Calculated properties

VASP (PBE, initial state) predicts that the +1% strained H3CO-Si-O-Si(O)(O)-F surface dimer has a O 1s shift of -0.31 eV and a Si 2p shift of the right atom of 1.92 eV.